{"compound": "PtPd3Ge2Si2", "space_group": "Pm", "method": "MACE-MPA-0 (machine-learned potential)", "mean atomic volume [A^3/atom]": 16}
{"compound": "GeSiN2O", "space_group": "P21, No. 4", "method": "GGA-PBEsol", "mean atomic volume [A^3/atom]": 13}